| Compound | System | Method | Remark | Result |
|---|---|---|---|---|
| bixbyite Y₂O₃ | Si-on-Y substitution next to a vacant O site, charge -1, on the Y site with 6 O at 2.25 to 2.33 Å, atom: Si with 2 O at 1.73 Å and 2 Y at 2.96 to 2.99 Å, part of the defect | HSE06 ΔSCF on r2SCAN geometries | such values missed their lab check; the frozen core may make Si's shifts 10 to 20% too large | Si 2p binding energy minus that of silicon substituting for yttrium in charge state +1 -3.05 eV |
| SiO2 on Si3N4 | Si atom (bonded to 4 N at 1.73 to 1.80 Å; 1.7 Å from the defect's centre; 3.8 Å into the amorphous Si3N4 from the interface) at an N dangling bond (backed by two Si) (charge 0; spin moment 1 μB; 4.4 Å into the amorphous Si3N4 from the interface) in a stack | HSE06 ΔSCF | atoms' shifts narrowly missed their lab check; one small model of the interface; the mean of any spin-split line; the frozen core made Si's shifts 12% too large in test molecules | Si 2p chemical shift from the average binding energy in the bulk-like region of the amorphous Si₃N₄ in the absence of the defect 0.18 eV |
| SiO₂ layer on the (001) surface of silicon | Si atom (bonded to 3 O at 1.61 to 1.62 Å and 1 B at 2.09 Å; bonded to the added B; 0.3 Å into the Si from the interface) at a Si dangling bond (backed by three Si, a model of the Pb1 centre) with B in place of the Si (charge 0; 1.1 Å into the Si from the interface) in a stack | r2SCAN ΔSCF on HSE06 geometries | atoms' shifts narrowly missed their lab check; one small model of the interface; the frozen core made Si's shifts 12% too large in test molecules | ΔE_B(Si 2p) referenced to the mean E_B inside the Si without the defect 2.24 eV |
| SiO₂ on a 4H-SiC(11̄00) substrate | Si atom (bonded to 3 O at 1.63 to 1.64 Å; 1.5 Å from the defect's centre; 4.1 Å into the amorphous SiO2 from the interface) at an O vacancy (charge 0; 4.6 Å into the amorphous SiO2 from the interface) in a stack | PBEsol ΔSCF on HSE06 geometries | atoms' shifts narrowly missed their lab check; one small model of the interface; the frozen core made Si's shifts 12% too large in test molecules; includes this model's interface dipole | ΔE_B(Si 2p) relative to the mean E_B inside the 4H-SiC without the defect 1.79 eV; initial-state term of the Si 2p XPS chemical shift, measured from the mean peak position within the 4H-SiC of the defect-free model 1.14 eV; screening term in ΔE_B(Si 2p), with the mean line inside the defect-free 4H-SiC taken as zero 0.65 eV |